SnF$_4$(s) (I4/mmm), etch reaction SnF4(s) + 2 CF3COOH(g) → SnF2(CF3COO)2(g) + 2 HF(g) by rev-vdW-DF2//r2SCAN+rVV10 (remark: only r2SCAN+rVV10 has a lab check's verdict) => total reaction energy per atom removed 1.24 eV
VC (Fm-3m), under [111] uniaxial tensile stress by RPBE (remark: not checked against measurements; in r2SCAN an instability sets in before the peak) => engineering tensile strain at peak stress 35 %
amorphous In-Zn oxide (In:Zn = 1:5), Zn atom (bonded to 4 O; 3.75 Å from the defect) at an O vacancy (charge +2; the missing O was bonded to 4 Zn; nearest metals Zn at 2.2 Å, Zn at 2.2 Å, Zn at 2.3 Å, Zn at 2.6 Å and In at 2.9 Å) by HSE06 on r2SCAN geometries (remark: such values missed their lab check; a learned potential made the glass) => ⁶⁷Zn quadrupole coupling constant (C_Q) 18.9 MHz
TiN (Fm-3m), adsorbed Cl* on the (100) facet, Cl bound to 1 terrace Ti midway between steps, Cl–Cl spacing 8.4 Å parallel to the steps, which run along [010] between 10.5 Å terraces on non-reconstructed vicinal (501) by PBEsol (remark: not checked against measurements) => relative energy ΔE with respect to the most favorable terrace site 0.05 eV
pristine Al(100) after an uptake of 3.1 O atoms nm⁻², recoil ejection of O from the surface, topmost O, bonded to 3 Al atoms of the slab, initial velocity along the outward normal, 1.27 nm² supercell, T = 0 K by PBEsol on r2SCAN geometries (remark: the same calculation in r2SCAN missed its lab check on differences between elements' cohesive energies) => unrelaxed binding energy of O (cost of removal as a neutral atom, all atoms fixed) 8.25 eV
Al$_2$O$_3$ on SiO$_2$ (both amorphous), added O atom (bonded to 2 Si at 1.66 to 1.98 Å and 1 Al at 1.91 Å; 0.4 Å into the amorphous SiO2 from the interface) at interstitial O (charge -2; 0.4 Å into the amorphous SiO2 from the interface) in a stack by r2SCAN ΔSCF on HSE06 geometries (remark: atoms' shifts narrowly missed their lab check; one small model of the interface; includes a wider rearrangement of the stack; atoms move off their sites; a lower structure may be missing; includes this model's interface dipole; not converged with the cell's size) => ΔE$_B$(O 1s) referenced to the average line position inside the a-Al$_2$O$_3$ layer without the defect -0.85 eV
TiC (Fm-3m), yttrium impurity atoms dissolved, chemical-potential range limited by precipitation of the pure elements or by vacancies forming spontaneously, without other compounds as competing phases by RPBE on r2SCAN geometries (remark: the same calculation in r2SCAN missed its lab check; this route is in doubt) => equilibrium activation energy for diffusion by the Ti vacancy mechanism, relative to its most stable site (Ti-rich limit) 8.32 eV, C-rich equilibrium activation enthalpy of diffusion via V_Ti, with its most stable site as the zero of energy 7.82 eV
a free-standing (001) film of 4 cation layers cut from tetragonal (P42/nmc) Hf0.5Zr0.5O2, indexed on a 3.6 × 3.6 × 5.2 Å cell, Hf and Zr in alternate planes, with 2 H2O taken up on each face per 26 Å² cell by one-shot HSE06 on r2SCAN+rVV10 orbitals and geometries (remark: the same calculation in r2SCAN+rVV10 missed its lab check; the bare film is only metastable; it may have no barrier to the lower form; only metastable) => adsorption energy per H$_2$O relative to the bare film (negative if favorable) -0.924 eV
otherwise clean GaN(10-10) containing one Si in the nearest equivalent top site not bonded to the site, reaction H* + H* → H2(g) (recombinative desorption) at two bonded surface atoms (Ga-H and N-H), 1.32 nm² slab cell by transition-state theory on RPBE//r2SCAN+rVV10 (remark: r2SCAN+rVV10 missed its lab check on barriers) => log10 of k in 1/s for the activated step at a temperature of 700 °C 1.5, log10 of k in 1/s for the activated step at a temperature of 900 °C 3.6, log10 of k in 1/s for the activated step at a temperature of 1100 °C 5.0
OH adsorbed on Si(100)-(2×1), with one Br on each dimer atom, coverage 0.85 per nm², intact by r2SCAN+rVV10 (remark: a bond of the surface opens) => adsorption-induced deformation energy of the surface 2.27 eV, energy cost of distorting the adsorbate from its free geometry to its adsorbed geometry 0.01 eV, E$_{int}$ between the deformed adsorbate and surface -4.86 eV, nonlocal dispersion contribution to the adsorption energy -0.14 eV, adsorption-induced change in zero-point energy 0.13 eV, ω$_{max}$ of the adsorbate (harmonic) 3599 cm⁻¹
a-SiO$_2$ (4.1 OH/nm²), C atom (in C2H6NSb; bonded to 3 H and N; one of 2 alike) of the adsorbed product of the step O-H* + O-Sb(NMe2)2* → (O)2Sb(NMe2)* + HNMe2 (earlier: Sb(NMe2)3 binds at O-H and loses NMe2 as HNMe2), adsorbed at a surface density of 0.69 × 10¹⁴ per cm² by HSE06 ΔSCF on r2SCAN+rVV10 geometries (remark: not checked against measurements; one small patch, and a learned potential made the glass; the surface is metastable, as it has a lower form; the product may have lower forms; less sure, as electrons probably drifted into a level that the hole pulls down) => core-level C 1s binding-energy shift (relative to C bonded to 3 H and N in gaseous Sb(NMe2)3) 0.20 eV
a-In-Ga-O (cation ratio In:Ga = 1:5), In atom (bonded to 5 O at 2.10 to 2.40 Å), defect-free, melt-quenched sample 4 by r2SCAN (remark: such values missed their lab check, which had only other elements; a learned potential made the glass) => nuclear quadrupole interaction constant C_Q(¹¹⁵In) 208 MHz, asymmetry η$_Q$ of the quadrupole coupling tensor 0.87
a-In-Zn-O (cation ratio In:Zn = 1:3), O atom (bonded to 3 In and 1 Zn; 3.31 Å from the defect) at an O vacancy with one H 2.5 Å away (charge -1; as H on metal; the missing O was bonded to 1 In and 3 Zn; the metals nearest to the vacant site are Zn at 1.5 Å, Zn at 1.7 Å, In at 2.1 Å, Zn at 2.1 Å and Zn at 3.1 Å) by r2SCAN (remark: not checked against measurements; a learned potential made the glass; it may ionize in a larger cell; metals trap two of the electrons, and in HSE06 such forms are almost never as stable as charge +1; without the cell's charged background, about 0.2 eV higher per unit of positive charge; with the core hole its sign may differ) => initial-state O 1s core-level binding energy shift relative to the O average in the defect-free film 0.12 eV, initial-state O 1s core-level binding energy shift relative to the same atom in the defect-free structure -0.02 eV
cubic Y$_2$O$_3$, oxygen–yttrium divacancy, charge 0, spin 1/2, on the Y site with 6 O at a mean 2.28 Å, about C1 symmetry, nucleus: Y with 6 O at 2.12 to 2.39 Å, 2.39 Å from the atom with the most spin by DD-PBE0 on HSE06 geometries (remark: this charge is never the stable one; the isotropic part lacks core polarization) => ⁸⁹Y Fermi contact coupling a$_{iso}$ 5.23 MHz, axial component b of the ⁸⁹Y hyperfine tensor (where A∥ = a + 2b) 0.27 MHz
monoclinic HfO2 (P21/c), Al on Hf's site next to a vacancy of O, on the O site with 3 Hf neighbours at a mean 2.08 Å, net spin 0 μB at charge +1 and 1 μB at charge 0 by r2SCAN (remark: this method missed its lab check) => (0/+1) level relative to the valence band maximum 3.48 eV, (0/+1) level's depth below the conduction band minimum 1.11 eV
hydroxylated (0001) surface of α-Al$_2$O$_3$ with a bridging OH density of 15.3 nm⁻², reaction O-H* + Mn(EtCp)2 → O-Mn(EtCp)* + EtCpH (first ligand exchange), 1.37 nm² slab cell by HSE06-D3(BJ)//r2SCAN+rVV10 (remark: r2SCAN+rVV10 missed its lab check on barriers; crowded by its periodic images) => activation barrier relative to the adsorbed state 1.08 eV, reverse reaction barrier relative to the adsorbed product state 1.14 eV, energetic span of the reaction path, desorption included (largest rise from any state to a later one) 1.08 eV